crystal & case & method & remark & absolute IR intensity A per cell (E-field perpendicular to the surface) [km/mol] \\
\hline
Si(100)-(2×1):H with one H bonded to each Si of every dimer & band of the antisymmetric N-C stretch of CH3 bonded to N (mixed with the rock of CH3 bonded to N; one mode per cell) at the reacting site after the step Si-H* + Mo(NtBu)2(NMe2)2 → Si-Mo(NtBu)2(NMe2)* + HNMe2, 1.2 nm² cell & PBEsol & not checked against measurements; the product may have lower forms & 0.0 \\
β-Si3N4(0001) with 6.0 NH2 and 6.0 NH per nm² & band of the symmetric N-H stretch of weakly hydrogen-bonded NH2 bonded to Si (3 modes per cell) at the reacting site before the step N-H* + Si(nPr)(OMe)3 → N-Si(nPr)(OMe)2* + MeOH, 1.5 nm² cell & rev-vdW-DF2 & not checked against measurements & 0.0 \\
OH-covered monoclinic HfO2(-111) (2.3 terminal OH nm⁻², 2.3 bridging OH nm⁻²) & band of the antisymmetric Hf-O stretch of O bonded to four Hf (one mode per cell) at the reacting site before the step O-H* + O-Hf(OH)3* → (O)2Hf(OH)2* + H2O (earlier: HfCl4 binds at O-H and loses Cl as HCl, then H2O replaces the grafted group's Cl with OH, releasing HCl (three times)), 1.3 nm² cell & rev-vdW-DF2 & not checked against measurements; less sure, as it couples to atoms that were held & 4.1 \\
a-SiO2 terminated by OH at an areal density of 4.1 nm⁻² & band of the N-C stretch of CH2 bonded to C and N (mixed with the N-C stretch of CH3 bonded to N; one mode per cell) at the reacting site before the step O-H* + (O)2Hf(NEtMe)2* → (O)3Hf(NEtMe)* + HNEtMe (earlier: Hf(NEtMe)4 binds at O-H and loses NEtMe as HNEtMe, then the grafted group loses NEtMe as HNEtMe to another O-H), 1.5 nm² cell & rev-vdW-DF2 & not checked against measurements; one small patch, and a learned potential made the glass & 1.0 \\
a-InGaZnO4 terminated by OH at an areal density of 6.9 nm⁻² & band of the bend of OH bonded to In and Zn (the higher in wavenumber of 2 such; one mode per cell) at the reacting site after the step O-H* + O-SiH2(NHtBu)* → (O)2SiH2* + tBuNH2 (earlier: SiH2(NHtBu)2 binds at O-H and loses NHtBu as tBuNH2), 1.2 nm² cell & PBEsol & not checked against measurements; one small patch, and a learned potential made the glass; the product may have lower forms & 0.4 \\
pristine Ru(0001) slab & band of the rock of CH3 bonded to Ga (the higher in wavenumber of 2 such; one mode per cell) at the reacting site after the step GaMe3 → GaMe2* + Me*, 1.0 nm² cell & rev-vdW-DF2 & not checked against measurements; the product may have lower forms & 26 \\
(0001)-oriented α-Al2O3 with a hydroxylated surface (15.3 bridging OH sites/nm²) & band of the C-H stretch of CH bonded to two C and Ru (4 modes per cell) at the reacting site after the step O-H* + Ru(EtCp)2 → O-Ru(EtCp)* + EtCpH, 1.4 nm² cell & PBEsol & not checked against measurements; the product may have lower forms & 3.2 \\